Computed values

## the aqueous oxidation of the Si-Ge bond of Si(OH)F2-GeH3 (a cluster model of SiGe) by peracetic acid, 3 further explicit waters, etchant at 1 mol/L, multistep oxidation
PBE0-D3(BJ)/SMD//B3LYP-D4 results
remark: this method missed its lab check
G$_{rel}$ of the reactant complex (RC) at 25 °C, with the infinitely separated reactants set to zero: 15.7 kJ mol⁻¹
Gibbs free energy difference ΔG at 25 °C of transition state 1 (Si-O formation accompanied by H transfer) with respect to the sum of the isolated reactants: 46.6 kJ mol⁻¹
free energy ΔG of the reaction intermediate referenced to infinitely separated reactants (adduct, 25 °C): 28.2 kJ mol⁻¹
ΔG(TS2) vs. separated reactants (Ge–O forming, Si–Ge and O–O breaking, 25 °C): 48.4 kJ mol⁻¹
Gibbs free energy change from the separated reactants to the product complex at 25 °C: -445.5 kJ mol⁻¹

## aqueous cleavage of the Ga-N bond of Ga(OH)$_{2}$(H$_{2}$O)-NHGa(OH)$_{2}$(H$_{2}$O) (a cluster model of GaN) by oxalic acid, 3 additional explicit water molecules, 1 M etchant, pathway in which the metal first binds the incoming group
PBE0-D3(BJ)/SMD//B3LYP-D4 results
remark: this method missed its lab check; includes the metal's uptake of water; the metal may hold too few waters; forms with a further bridge, which can be much lower, were left out
G$_{rel}$ of the reactant complex (RC) at 25 °C, with the infinitely separated reactants set to zero: -30.9 kJ mol⁻¹
Gibbs free energy difference ΔG at 25 °C of transition state 1 (Ga-O formation accompanied by H transfer) with respect to the sum of the isolated reactants: -6.1 kJ mol⁻¹
Gibbs free energy of TS2 (Ga–O bond formation) relative to the separated reactants at 25 °C: -31.1 kJ mol⁻¹

## Sc–O cleavage reaction Sc(OH)$_{2}$(H$_{2}$O)–OSi(OH)$_{3}$ + H$_{2}$O$_{2}$ in water (scandium silicate cluster model, O–O bond unbroken), 3 additional explicit water molecules, 1 M etchant, pathway in which the metal first binds the incoming group
LC-ωPBE-D3(BJ)/SMD//B3LYP-D4 results
remark: this method missed its lab check; includes the metal's uptake of water; the metal may hold too few waters; forms with a further bridge, which can be much lower, were left out
G$_{rel}$ of the reactant complex (RC) at 25 °C, with the infinitely separated reactants set to zero: -46.7 kJ mol⁻¹
ΔG of TS1 for Sc-O bond formation at 25 °C with respect to the separate reactants: -11.9 kJ mol⁻¹
Gibbs energy change at 25 °C from the separated reactants to the first intermediate (bond uncleaved, metal bearing a new group other than water): -32.0 kJ mol⁻¹
ΔG(separated reactants → TS2) at 25 °C with 2 H transfers in TS2: -16.5 kJ mol⁻¹
ΔG(IM2) relative to isolated reactants (bond unbroken, new metal-bound group other than H₂O, T = 25 °C): -43.6 kJ mol⁻¹
ΔG(separated reactants → TS3) at 25 °C with 2 H transfers in TS3: -15.8 kJ mol⁻¹

## the aqueous cleavage of the Sn-O bond of SnF3-OSi(OH)3 (a cluster model of a silicate of Sn) by F⁻, 3 further explicit waters, etchant at 1 mol/L, a path on which the metal first binds the new group
PBE0-D3(BJ)/SMD//B3LYP-D4 results
remark: this method missed its lab check; includes the metal's uptake of water; the metal may hold too few waters; forms with a further bridge, which can be much lower, were left out
G$_{rel}$ of the reactant complex (RC) at 25 °C, with the infinitely separated reactants set to zero: -140.7 kJ mol⁻¹
Gibbs free energy of the first transition state (Sn-F bond formation and 2 H transfers) relative to the separated reactants at 25 °C: -88.1 kJ mol⁻¹
Gibbs energy change at 25 °C from the separated reactants to the first intermediate (bond uncleaved, metal bearing a new group other than water): -156.8 kJ mol⁻¹
G$_{rel}$ of the 2nd TS (H transfer, 25 °C, reference: reactants at infinite separation): -126.7 kJ mol⁻¹
ΔG(IM2) relative to isolated reactants (bond unbroken, new metal-bound group other than H₂O, T = 25 °C): -134.2 kJ mol⁻¹
Gibbs free energy change from the separated reactants to the product complex at 25 °C: -141.6 kJ mol⁻¹

## Si(OH)$_{3}$-NHSiH$_{3}$ + HF reaction in water (Si–N bond breaking, silicon nitride cluster model), 2 extra explicit H2O, [etchant] = 1 M, associative pathway
LC-ωPBE-D3(BJ)/SMD//B3LYP-D4 results
remark: this method missed its lab check
G$_{rel}$ of the reactant complex (RC) at 25 °C, with the infinitely separated reactants set to zero: 21.9 kJ mol⁻¹
ΔG of TS1 for Si-F bond formation at 25 °C with respect to the separate reactants: 58.7 kJ mol⁻¹
free energy ΔG of the reaction intermediate referenced to infinitely separated reactants (adduct, 25 °C): -10.2 kJ mol⁻¹
ΔG$_{TS2}$ relative to the free reactants (Si-N breaking, T = 25 °C): 7.9 kJ mol⁻¹
Gibbs free energy change from the separated reactants to the product complex at 25 °C: -28.3 kJ mol⁻¹

## oxidative reaction between the ClO⁻ ion and the Si–H bond of Si(GeH$_{3}$)$_{3}$–H (model cluster for SiGe) in aqueous medium, 3 more waters included explicitly, 1 mol dm⁻³ etchant, oxidation proceeds stepwise
LC-ωPBE-D3(BJ)/SMD//B3LYP-D4 results
remark: this method missed its lab check
G$_{rel}$ of the reactant complex (RC) at 25 °C, with the infinitely separated reactants set to zero: 31.0 kJ mol⁻¹
ΔG of TS1 for Si-O bond formation at 25 °C with respect to the separate reactants: 56.7 kJ mol⁻¹
free energy ΔG of the reaction intermediate referenced to infinitely separated reactants (adduct, 25 °C): 57.9 kJ mol⁻¹
free energy of the second transition state with respect to the isolated reactants, H–O bond making, Si–H bond breaking and O–Cl bond breaking, 25 °C: 128.1 kJ mol⁻¹
Gibbs free energy change from the separated reactants to the product complex at 25 °C: -358.9 kJ mol⁻¹

## acid hydrolysis of the In–O bond in the In$_{2}$O$_{3}$ cluster model InF$_{2}$(H$_{2}$O)-OIn(OH)$_{2}$(H$_{2}$O) by aqueous H$_{3}$O⁺, explicit solvation by 3 extra waters, 1 molar etchant, hydrolytic mechanism
ωB97M-V/SMD//B3LYP-D4 results
remark: this method missed its lab check; includes the metal's uptake of water; the metal may hold too few waters; forms with a further bridge, which can be much lower, were left out
G$_{rel}$ of the reactant complex (RC) at 25 °C, with the infinitely separated reactants set to zero: -107.3 kJ mol⁻¹
ΔG(separated reactants → TS) at 25 °C for In–O rupture: -58.0 kJ mol⁻¹
Gibbs free energy change from the separated reactants to the product complex at 25 °C: -77.4 kJ mol⁻¹

## the aqueous cleavage of the Si-O bond of SiF3-OSiH3 (a cluster model of SiO2) by water, 2 further explicit waters, in pure water, associative path
DLPNO-CCSD(T)/CBS//B3LYP-D4 plus ωB97M-V/SMD solvation results
remark: this method missed its lab check
G$_{rel}$ of the reactant complex (RC) at 25 °C, with the infinitely separated reactants set to zero: 25.3 kJ mol⁻¹
Gibbs free energy at 25 °C of adduct intermediate Int1 referenced to the infinitely separated reactants: 19.6 kJ mol⁻¹
G$_{rel}$ of the 2nd TS (H transfer, 25 °C, reference: reactants at infinite separation): 42.5 kJ mol⁻¹
G(INT2, adduct) − G(separated reactants) at 25 °C: 31.1 kJ mol⁻¹
Gibbs free energy of TS3 (H transfer) relative to the separated reactants at 25 °C: 41.0 kJ mol⁻¹
Gibbs free energy of the third intermediate (adduct) relative to the separated reactants at 25 °C: 38.5 kJ mol⁻¹

## Si–Si cleavage step in silicon wet etching by aqueous HF$_{2}$⁻ with NH$_{4}$⁺ (cluster model Si(SiH$_{3}$)$_{3}$-SiH$_{3}$), 3 additional explicit water molecules, 1 M preassociated etchant, direct pathway without adduct formation
PBE0-D3(BJ)/SMD//B3LYP-D4 results
remark: this method missed its lab check
G$_{rel}$ of the reactant complex (RC) at 25 °C, with the infinitely separated reactants set to zero: 31.2 kJ mol⁻¹
transition-state Gibbs energy measured from the separated reactants, for formation of the Si-F bond, breaking of the Si-Si bond and transfer of H, 25 °C: 145.7 kJ mol⁻¹
Gibbs free energy change from the separated reactants to the product complex at 25 °C: 6.5 kJ mol⁻¹

## the aqueous cleavage of the Si-O bond of Si(OH)2F-OSiH3 (a cluster model of SiO2) by HF, 6 further explicit waters, etchant at 1 mol/L, associative path
r2SCAN-D4/SMD//B3LYP-D4 results
remark: this method missed its lab check
G$_{rel}$ of the reactant complex (RC) at 25 °C, with the infinitely separated reactants set to zero: 5.3 kJ mol⁻¹
ΔG of TS1 for Si-F bond formation at 25 °C with respect to the separate reactants: 27.9 kJ mol⁻¹
Gibbs free energy at 25 °C of adduct intermediate Int1 referenced to the infinitely separated reactants: 7.8 kJ mol⁻¹
G$_{rel}$ of the 2nd TS (H transfer, 25 °C, reference: reactants at infinite separation): 28.7 kJ mol⁻¹
G(INT2, adduct) − G(separated reactants) at 25 °C: 26.8 kJ mol⁻¹
Gibbs free energy of TS3 (Si-O bond cleavage) relative to the separated reactants at 25 °C: 32.4 kJ mol⁻¹

## Si(SiH$_{3}$)(OH)$_{2}$-SiH$_{3}$ + HO$_{2}$⁻ reaction in water (Si–Si bond oxidation, silicon cluster model), 6 more waters included explicitly, 1 mol dm⁻³ etchant, oxidation proceeds stepwise
ωB97M-V/C-PCM//B3LYP-D4 results
remark: this method missed its lab check
G$_{rel}$ of the reactant complex (RC) at 25 °C, with the infinitely separated reactants set to zero: -22.2 kJ mol⁻¹
ΔG of TS1 for Si-O bond formation at 25 °C with respect to the separate reactants: 10.1 kJ mol⁻¹
free energy ΔG of the reaction intermediate referenced to infinitely separated reactants (adduct, 25 °C): -6.6 kJ mol⁻¹
free energy of the second transition state (Si–O bond forming, Si–Si and O–O bonds breaking, hydrogen transfer) with respect to the isolated reactants at 25 °C: 15.5 kJ mol⁻¹
Gibbs free energy change from the separated reactants to the product complex at 25 °C: -565.6 kJ mol⁻¹

## wet-etch step in which F⁻ cleaves the Si-O bond of Si(CF$_{3}$)(OH)$_{2}$-OSiH$_{3}$, a cluster representing a low-κ film or a silane monolayer, in aqueous solution, 3 extra explicit H2O, [etchant] = 1 M, associative pathway
ωB97M-V/SMD//B3LYP-D4 results
remark: this method missed its lab check
G$_{rel}$ of the reactant complex (RC) at 25 °C, with the infinitely separated reactants set to zero: 5.7 kJ mol⁻¹
ΔG of TS1 for Si-F bond formation at 25 °C with respect to the separate reactants: 16.8 kJ mol⁻¹
free energy ΔG of the reaction intermediate referenced to infinitely separated reactants (adduct, 25 °C): -23.9 kJ mol⁻¹
ΔG$_{TS2}$ relative to the free reactants (Si-O breaking, T = 25 °C): 58.2 kJ mol⁻¹
Gibbs free energy change from the separated reactants to the product complex at 25 °C: -10.0 kJ mol⁻¹